{"formula": "a free-standing (110) film of 12 cation layers cut from rock salt (Fm-3m) GaN", "case": "bare", "xc": "r²SCAN+rVV10", "remark": "not checked against measurements", "energy of the crystal that it was cut from relative to the bulk wurtzite (P63mc) phase [meV per cation]": 867.8}